According to MACE-MPA-0 (machine-learned potential), HfZrO₄ (P4̄m2, No. 115) has an elastic modulus C11 of 332.4 GPa, an elastic modulus C12 of 233.5 GPa, an elastic modulus C13 of 59.28 GPa, an elastic modulus C33 of 276.1 GPa and an elastic modulus C44 of -12.78 GPa.
At the MACE-MPA-0 (machine-learned potential) level, PdCoGe (P63/mmc) (remark: not the ground state) shows an elastic modulus C11 of 124.6 GPa, an elastic modulus C12 of 299.2 GPa, an elastic modulus C13 of 99.21 GPa, an elastic modulus C33 of 266.3 GPa and an elastic modulus C44 of 21.13 GPa.
According to LDA, SnMgO₂ (P4mm, No. 99) has an elastic modulus C11 of 103.8 GPa, an elastic modulus C12 of 84.50 GPa, an elastic modulus C13 of 11.81 GPa, an elastic modulus C33 of 19.50 GPa and an elastic modulus C44 of -5.87 GPa.
At the PBEsol level, Ag₂FCl (P4/mmm, No. 123) shows an elastic modulus C11 of 67.87 GPa, an elastic modulus C12 of 63.85 GPa, an elastic modulus C13 of 49.69 GPa, an elastic modulus C33 of 120.6 GPa and an elastic modulus C44 of -0.61 GPa.
At the MACE-MPA-0 (machine-learned potential) level, Ag₂ZrWS₆ (R3, No. 146) shows an elastic modulus C11 of 85.20 GPa, an elastic modulus C12 of 51.96 GPa, an elastic modulus C13 of 40.28 GPa, an elastic modulus C33 of 96.59 GPa and an elastic modulus C44 of 3.13 GPa.
According to SevenNet-0 (machine-learned potential), Pt₂Co₃Ge₂Si₃ (P3m1, No. 156) has an elastic modulus C11 of 87.26 GPa, an elastic modulus C12 of 123.8 GPa, an elastic modulus C13 of 105.4 GPa, an elastic modulus C33 of 195.0 GPa and an elastic modulus C44 of 26.82 GPa.
At the MACE-MPA-0 (machine-learned potential) level, In₂GaAlSe₆ (R3, No. 146) shows an elastic modulus C11 of 72.89 GPa, an elastic modulus C12 of 67.69 GPa, an elastic modulus C13 of 26.54 GPa, an elastic modulus C33 of 63.73 GPa and an elastic modulus C44 of -6.68 GPa.
At the SevenNet-0 (machine-learned potential) level, PdNiIn (P4/nmm, No. 129) shows an elastic modulus C11 of 153.6 GPa, an elastic modulus C12 of 139.2 GPa, an elastic modulus C13 of 115.7 GPa, an elastic modulus C33 of 196.4 GPa and an elastic modulus C44 of -161.2 GPa.